compound; system; functional; remark; maximum deposition temperature within the ALD window, scanned from 50 to 400 °C [°C]
three-step thermal ALD of rhodium on the Rh(111) surface with a RhCp(COD)–O2–NH3 pulse sequence; doses: 10 Pa for 2 s then 100 Pa for 10 s then 100 Pa for 10 s, with 5 s purges, cod: 1,5-cyclooctadiene; a mean-field microkinetic model on r²SCAN+rVV10//rev-vdW-DF2 (worse than guessing on published processes); "this model missed its lab check; the model has no sink for the precursor's carbon, so any that stays limits growth; no sign that the precursor is stable; the slab's lower magnetic state isn't used"; 400
thermal ALD of Ru on Ru(0001) from Ru(EtCp)2, then O2; doses: 10 Pa for 2 s then 100 Pa for 10 s, with 5 s purges; a mean-field microkinetic model on r²SCAN+rVV10//rev-vdW-DF2 (worse than guessing on published processes); "this model missed its lab check; the model has no sink for the precursor's carbon, so any that stays limits growth; no sign that the precursor is stable"; 400